First-principles data

## MnTe6O13 in R-3
r2SCAN+U shifted to the HSE06 gap results
refractive index at 589 nm (E ⊥ c): 2.27
refractive index n in the crystallographic c direction at λ = 589 nm: 2.19

## IrFe4Mo in F-43m
r²SCAN results
Mo-4d N(EF) per eV per Mo atom: 1.08
Fe-3d N(EF) per eV per Fe atom: 0.61
Ir-5d N(EF) per eV per Ir atom: 0.73

## AlV4SiC2 in P-6m2
r²SCAN results
vanadium 3d occupation number per atom: 3.9
barycentre of the filled part of the V 3d band referenced to the Fermi energy: -2.74 eV
aluminum 3p occupation number per atom: 2.3
barycentre of the filled part of the Al 3p band referenced to the Fermi energy: -3.39 eV
silicon 3p occupation number per atom: 2.8
barycentre of the filled part of the Si 3p band referenced to the Fermi energy: -4.16 eV

## BiSn3As4 in Cmmm
r2SCAN+rVV10 results
minimum tin–arsenic bond distance d_min: 2.84 Å
minimum bismuth–arsenic bond distance d_min: 2.94 Å

## Au2TlRbI4 in I222
r²SCAN results
non-SOC r2SCAN band gap: 2.57 eV

## CaU3Ti8O24 in P-1
r2SCAN+U results
uranium 6d occupation number per atom: 1.4
band center ε_6d − E_VBM of occupied U states: -4.97 eV
uranium 5f occupation number per atom: 2.6
band center ε_5f − E_VBM of occupied U states: -2.00 eV
titanium 3d occupation number per atom: 1.9
band center ε_3d − E_VBM of occupied Ti states: -4.85 eV

## MnCoZnF6 in P-31c
r2SCAN+U results
elastic tensor component C11: 156 GPa
elastic tensor component C12: 88.1 GPa
elastic tensor component C13: 79.5 GPa
elastic tensor component C33: 102 GPa
elastic tensor component C44: 47.0 GPa
elastic tensor component C15: 3.6 GPa

## PtMg in Pm-3m
r²SCAN results
Re(ε) at 633 nm: -12
dielectric loss factor ε″ at 633 nm wavelength: 15

## MgLa6Ge2Se14 in P3
r2SCAN+rVV10 results
CBM effective mass: 0.88 m_e

## Bi2AcLi2Na in P-3m1
r2SCAN+rVV10 results
in-plane (ab) hole effective mass: 0.94 m_e
hole effective mass along [001]: 0.12 m_e

## WY6Te2 in P-62m
r2SCAN+rVV10 results
elastic tensor component C11: 103 GPa
elastic tensor component C12: 50.2 GPa
elastic tensor component C13: 38.5 GPa
elastic tensor component C33: 82.2 GPa
elastic tensor component C44: 49.5 GPa

## C16H12CoN2O4 in Cc
r2SCAN+rVV10 results
CBM effective mass: 1.30 m_e

## AlVO4 in Cmcm
r²SCAN results
CBM effective mass: 4.90 m_e

## Zn8SrBa3 in P3m1
r²SCAN results
Re(ε) at 633 nm: -0.62
dielectric loss factor ε″ at 633 nm wavelength: 19

## Ta2Sm4Na2K2O13 in C2/c
r²SCAN results
mean atoms-in-molecules (AIM) basin volume for K: 19.3 Å3
mean atoms-in-molecules (AIM) basin volume for Na: 8.1 Å3
mean atoms-in-molecules (AIM) basin volume for Sm: 15.6 Å3
mean atoms-in-molecules (AIM) basin volume for Ta: 10.4 Å3
mean atoms-in-molecules (AIM) basin volume for O: 15.9 Å3

## InSr2SbP in P2_1/m
r2SCAN+rVV10 results
ρλ figure of merit along the worst transport axis: 67.6 ×10⁻¹⁶ Ω m²

## Ni6SiTe2 in I4mm
r²SCAN results
saturation magnetization: 0.020 T
spin polarization at EF: 1 %

## Ga8Zn6Ag in R-3
r²SCAN results
interband imaginary permittivity ε″ at 3 eV: 11
interband imaginary permittivity ε″ at 5 eV: 2.3

## Sc2S in P6_3/mmc
r²SCAN results
volume: 20.7 Å³/atom

## CrUB4 in Pbam
r²SCAN results
boron 2p occupation number per atom: 2.3
barycentre of the filled part of the B 2p band referenced to the Fermi energy: -4.56 eV

## Ruddlesden-Popper PbBa2O4
r²SCAN results
main component Vzz of the EFG tensor at Ba: -7.79 ×10²¹ V/m²
quadrupole asymmetry parameter for barium: 0.00
abs(CQ) for Ba: 44.5 MHz
highest-frequency Ba NQR line: 22.2 MHz
main component Vzz of the EFG tensor at Pb: -15.9 ×10²¹ V/m²
quadrupole asymmetry parameter for lead: 0.00

## RbErTe4 in P4/nbm
r2SCAN+rVV10 results
remark: 4f levels left out
calculated minimum direct band gap: 1.19 eV
calculated electronic band gap Eg with SOC included: 0.25 eV
calculated SOC-corrected minimum direct gap: 1.12 eV

## gillespite II (FeBaSi4O10)
r2SCAN+U results
on-site magnetic moment m_Fe: 3.39 μ_B

## SnFr2BrCl5 in I4mm
r2SCAN+rVV10 results
in-plane (ab) electron effective mass: 0.60 m_e
me* along c: 0.50 m_e

## PdCu3O6 in P2/m
r²SCAN results
saturation magnetization: 0.28 T
spin polarization at EF: -39 %

## TlCrMoF6 in C2/c
r2SCAN+U results
net magnetic moment μ: 0.00 μB per atom

## Li4CoFe3P4O16 in Pm
HSE results
calculated electronic band gap: 3.41 eV

## SnRbAs in P3m1
r2SCAN+rVV10 shifted to the HSE06 gap results
refractive index at 589 nm (E ⊥ c): 3.87
refractive index n in the crystallographic c direction at λ = 589 nm: 2.80

## Bi2YLi3Se6 in C2/m
r2SCAN shifted to the HSE06 gap with spin–orbit coupling results
refractive index n (λ → ∞): 3.18
high-frequency dielectric constant: 10.1
index of refraction at 589 nm: 4.21
birefringence Δn at long wavelengths: 0.200
refractive-index anisotropy at 589 nm: 0.667
threshold energy for direct absorption of 1 per micrometer: 1.93 eV

## TaNbC in Pnma
r²SCAN results
plasma energy: 2.53 eV
RMS Fermi velocity: 4.23 ×10⁵ m/s
ρ0λ product: 35.9 ×10⁻¹⁶ Ω m²
minimum plasma frequency: 2.31 eV
max. plasma freq.: 2.84 eV
resistivity–mean free path product along the best axis: 29.4 ×10⁻¹⁶ Ω m²

## Am2I5 in P2_1/m
r2SCAN+rVV10 results
volume: 39.8 Å³/atom

## Zn4AuMn in P6/mmm
r²SCAN results
mean Bader effective charge QB of Mn: 0.68 e
mean Bader effective charge QB of Au: -0.96 e
mean Bader effective charge QB of Zn: 0.07 e